DFT results

At the a mean-field microkinetic model on r2SCAN+rVV10//rev-vdW-DF2 (worse than guessing on published processes) level, the MoO2(acac)2/NH3 thermal ALD process for Mo on Mo(110) (doses: 10 Pa for 2 s then 100 Pa for 10 s, with 5 s purges, acac: acetylacetonate) (remark: this model missed its lab check; the model has no sink for the precursor's carbon, so any that stays limits growth; no growth of Mo, with solid C favoured; that may be false, as this functional puts deposition too far uphill) shows a net Mo GPC at 200 °C of 0.00 atoms/nm², a net Mo GPC at 300 °C of 0.00 atoms/nm² and a net Mo GPC at 400 °C of 0.00 atoms/nm².